| formula | space group | system | functional | remark | highest-frequency Γ mode without LO–TO splitting [1/cm] |
|---|---|---|---|---|---|
| ordered Cd0.2Hg0.2Zn0.6Te | Imm2, No. 44 | - | Stillinger-Weber (force field) | without LO-TO splitting | 269 |
| MgCdZn2S4 | P-42m | +2% biaxial strain in the (001) plane | DFT-PBEsol | without LO-TO splitting | 345 |
| Cd4 Mo1 | Im-3m, No. 229 | - | DFT (r2SCAN) | without LO-TO splitting | 215 |
| ordered Rb0.5K1.5ZnAsH | Pm, No. 6 | -3.6% uniaxial strain along [001] | DFT-PBEsol | without LO-TO splitting | 1288 |
| tristrontium dibismuthide | P-3m1, No. 164 | - | DFT-PBEsol | without LO-TO splitting | 119 |
| TiNiCuAl | F-43m | at 12 GPa | DFT (r2SCAN) | without LO-TO splitting | 352 |
| ordered ZnS0.25Se0.5Te0.25 | I-42m, No. 121 | - | PET-MAD-S 1.6+D3(BJ) (machine-learned potential) | without LO-TO splitting | 297 |
| barium aluminum niobate | Fm-3m, No. 225 | -2.4% uniaxial strain along [111] | DFT-PBEsol | without LO-TO splitting | 774 |
| Ag1 Mg1 Pd1 Zr1 | F-43m, No. 216 | - | DFT (r2SCAN) | without LO-TO splitting | 247 |
| Al1 Br6 Cd1 Rb1 | P312, No. 149 | - | DFT-PBEsol | without LO-TO splitting | 303 |
| Pd1 Ti1 Zr1 | P4/nmm, No. 129 | -1.6% biaxial strain in the (001) plane | MACE-MPA-0 (machine-learned potential) | without LO-TO splitting | 281 |
| Au1 I2 Tl1 | C2/m, No. 12 | +0.5% uniaxial strain along [001] | DFT (r2SCAN) | without LO-TO splitting | 197 |
| MgHg3S2Te2 | R3m | +2% biaxial strain in the (0001) plane, other dimensions held | DFT (r2SCAN) | without LO-TO splitting | 262 |
| MgScGa6 | P4/mmm | - | DFT-PBEsol | without LO-TO splitting | 243 |
| Au1 Pd1 Zr4 | P4/mmm, No. 123 | - | hybrid DFT (HSE06) | without LO-TO splitting | 231 |
| Ag1 Cu2 P1 S4 | Pmn21, No. 31 | +1.6% biaxial strain in the (001) plane, other dimensions held | DFT-PBEsol | without LO-TO splitting | 474 |
| Co1 Ge2 Ir1 Lu1 | I-4m2, No. 119 | -1.5% biaxial strain in the (001) plane | hybrid DFT (HSE06) | without LO-TO splitting | 307 |
| Ni1 Si1 Sr1 | P4/nmm, No. 129 | -0.5% biaxial strain in the (001) plane | DFT (r2SCAN) | without LO-TO splitting | 362 |
| ZrAu5Sb | P4/mmm | - | PET-MAD-S 1.6 (machine-learned potential) | without LO-TO splitting | 164 |
| Mg1 Sc1 Ta1 | I4mm, No. 107 | - | DFT (r2SCAN) | without LO-TO splitting | 245 |
| Pd1 Pt1 | C2/m, No. 12 | - | DFT (r2SCAN) | without LO-TO splitting | 214 |
| ordered Ge0.5Si5.5C | R3m, No. 160 | -2.4% uniaxial strain along [0001], other dimensions held | DFT-PBEsol | without LO-TO splitting | 747 |
| Br6 K3 La1 | C2/m, No. 12 | - | DFT (r2SCAN) | without LO-TO splitting | 165 |
| Ir1 Ru1 Se6 Sr1 | P312, No. 149 | - | DFT-PBEsol | without LO-TO splitting | 224 |